At the GW (G0W0@PBE) level, tetragonal PbSnO$_{2}$ [P4mm] shows a computed bandgap of 1.1 eV.
According to rSCAN, 4H hexagonal metallic silver (P63/mmc symmetry prior to optimization) has an average DOS within approximately ±0.2 eV of the Fermi level of 0.263 states/eV per atom.
At the PBE level, tetragonal CaFCl [P4/nmm] shows an enthalpy of formation of -3.2 eV per atom.
According to PBE, ZrMoN2 [R-3m] has an average DOS within approximately ±0.2 eV of the Fermi level of 0.534 states/eV per atom and a Fermi velocity averaged over the Fermi surface of 4.866 10⁵ m/s.